When hexagonal CaNiAs (P6₃/mmc) is calculated with r2SCAN, from the optical spectrum, the ħω_p (Drude) is 4.53 eV.
We ran r2SCAN, from the optical spectrum on Li4Hg (I4/m) and found that its ħω_p (Drude) is 6.17 eV.
We ran r2SCAN, from the optical spectrum on cubic Li₁₅Cu₈Si₈ (F4̄3m) and found that its ħω_p (Drude) is 6.44 eV.
We ran r2SCAN, from the optical spectrum on rhombohedral AgSb₆PTe₂ (R3̄m) and found that its ħω_p (Drude) is 4.51 eV.
We ran r2SCAN, from the optical spectrum on K2Cu3Se3 (P-62m) (wavelength: 633, thickness: 10) and found that its ħω_p (Drude) is 2.86 eV.
When tetragonal Li₄H₃ (P4/mmm) is calculated with r2SCAN, from the optical spectrum, the ħω_p (Drude) is 2.95 eV.
When YPt2In (Fm-3m) is calculated with r2SCAN, from the optical spectrum, the ħω_p (Drude) is 6.67 eV.
When Mg2Cd (Pnma) is calculated with r2SCAN, from the optical spectrum, the ħω_p (Drude) is 5.58 eV.
We ran PBEsol, from the optical spectrum on rhombohedral Au₄Sn₅ (R3m) (wavelength: 633, thickness: 10) and found that its ħω_p (Drude) is 6.63 eV.
When tetragonal Mg₂Tl (I4₁/amd) is calculated with r2SCAN, from the optical spectrum, the ħω_p (Drude) is 6.65 eV.
We ran r2SCAN, from the optical spectrum on YScSe2 (R3m) and found that its ħω_p (Drude) is 1.72 eV.
When BaCuGe (P63/mmc) is calculated with r2SCAN+rVV10, from the optical spectrum, the ħω_p (Drude) is 4.40 eV.